Simulation summary

rVV10 run on CH3SiNO (Pnma) finished: theoretical band gap E_g = 5.5 eV
WC run on La4Zn2Mg (R-3m) finished: density of electronic states g(E) within roughly 0.2 eV on either side of the Fermi level = 1.247 states/eV per atom
r²SCAN+SOC run on VTi2Si2C5 (P3m1) finished: net magnetization = 0.1 μB per atom
LDA run on Fe2Al3 (P-3m1) (remark: not the ground state; doubtful) finished: Voigt–Reuss–Hill shear modulus = 58.73 GPa, E_Hill = 144.2 GPa, c11 = 167.9 GPa, c12 = 80.02 GPa, c13 = 8.22 GPa, c33 = 265.7 GPa
r2SCAN run on MgHg3S2Se2 (R3m), -2% biaxial strain in the (0001) plane finished: theoretical band gap E_g = 0.0 eV
PBEsol run on TlCu2InCl6 (R-3), -2.25% uniaxial strain along [11-20] finished: ΔE vs. the undeformed cell = 0.706 meV/atom, σ (uniaxial, tension positive) = -0.323 GPa
HSE06 run on PdAl2 (Fm-3m) finished: mean atomic volume = 17 A^3/atom
HSE06+D3 run on PdN2F14 (I4/m), +3% biaxial strain in the (001) plane finished: theoretical direct gap E_g,dir = 4.732 eV, ΔE vs. the undeformed cell = 0.720 meV/atom, average in-plane stress (σ_xx + σ_yy)/2 (tensile > 0) = 0.610 GPa
PBEsol run on LaMnSiN (P4/nmm), -3.6% uniaxial strain along [001] finished: mean transverse normal strain = 1.213 %
r2SCAN run on NiVO4 (P2/c), at 6 GPa finished: mean atomic volume = 9 A^3/atom
PET-OMat-S (machine-learned potential) run on Nb3MoAl2C2 (P3m1) finished: c44 = 120.0 GPa, VRH Poisson's ratio = 0.248, aggregate compressional wave velocity V_P = 6.812 km/s, S-wave velocity of the polycrystalline material = 3.944 km/s, elastic-constant Debye temperature T_D = 534.7 K
HSE06 run on TmMn2Sn2 (I4/mmm) (remark: doubtful: it relaxed to a cell whose proportions differ from the given one's by over 8%) finished: lowest ω_opt(Γ) (< 0 if imaginary) = 62.39 cm⁻¹